Simulation summary

We ran DFT-r2SCAN on pyrite-type platinum diantimonide and found that its elastic stiffness c12 is 53.6 GPa and its elastic stiffness c13 is 53.6 GPa. As measured, it has a C12 of 68 GPa (pyrite, single crystal, 298 K, ultrasonic pulse-echo).